formula  symmetry  method  bulk modulus [GPa]
Mg3SbO  No. 221  r2SCAN+rVV10  74
Ca2TiO4 (calcium titanium oxide)  No. 55  r²SCAN  143
ReN  P63/mmc  r²SCAN  426
K2CaZr(C2O4)4·8H2O  No. 82  r²SCAN  31